{"compound": "cubic strontium hexafluorogermanate (SrGeF6)", "space_group": "Fm-3m, #225", "system": "(001) surface, film thickness 12.6 Å", "method": "HSE06", "E_vac − E_VBM [eV]": 10.4}
{"compound": "rhombohedral chromium triiodide", "system": "two-dimensional crystal, 2-layer-thick film", "method": "LDA", "EA [eV]": 5.0}
{"compound": "ZnB2C8N8", "system": "neutral C vacancy (site 2 of 2) in a sheet, 19-atom cell", "method": "r2SCAN", "remark": "doubtful: two programs disagree under PBEsol", "largest atomic spin magnetic moment [μB]": 1.273}
{"compound": "orthorhombic Sn2CuAu2Ni", "space_group": "Immm, #71", "method": "SevenNet-l3i5 (machine-learned potential)", "lowest q = 0 optical phonon frequency ν_opt (minus sign if imaginary) [cm⁻¹]": 43.89}
{"compound": "(001) orthorhombic MoHfGe surface", "space_group": "Pnma, #62", "system": "film thickness 12.4 Å", "method": "r2SCAN+D3(BJ)", "E_surf [J m⁻²]": 2.7}
{"compound": "rhombohedral TiZrHfS3Se3", "space_group": "R3, #146", "method": "LDA", "remark": "doubtful: it includes the strain energy of another functional's geometry", "E_mix (ref. Zr2TiS3Se3 and Hf2TiS3Se3, both R3) [meV/atom]": 0.151}
{"compound": "(11-20) GaV2C MAX phase surface", "system": "film thickness 4.4 Å", "method": "r2SCAN", "average nearest-neighbor distance [Å]": 2.098, "geometric slab thickness excluding atomic radii [Å]": 2.932, "separation of the closest pair of atoms [Å]": 1.930}
{"compound": "(100) monoclinic RbO8 surface", "space_group": "C2/m, #12", "system": "film thickness 10.5 Å", "method": "HSE06", "average DOS within approximately ±0.2 eV of the Fermi level [states/eV per atom]": 0.195}
{"compound": "Ta2Mo", "space_group": "C2/m", "system": "(100) surface, 16.0 Å film", "method": "r2SCAN+SOC", "average DOS within approximately ±0.2 eV of the Fermi level [states/eV per atom]": 1.000}
{"compound": "trigonal Bi2BaO6", "space_group": "P-31m, #162", "method": "PBEsol", "G_Hill [GPa]": 30.76, "Hill-averaged Young's modulus [GPa]": 81.15, "stiffness matrix element C11 [GPa]": 154.2, "stiffness matrix element C12 [GPa]": 83.94, "stiffness matrix element C13 [GPa]": 44.06}
{"compound": "Ta8Sn", "space_group": "I4/mmm", "system": "(110) surface, 6.9 Å film", "method": "HSE06", "average DOS within approximately ±0.2 eV of the Fermi level [states/eV per atom]": 0.995}
{"compound": "(010) orthorhombic Al5ZnSc6 surface", "space_group": "Cmmm, #65", "system": "film thickness 7.1 Å", "method": "r2SCAN+D3(BJ)", "E_surf [J m⁻²]": 1.7}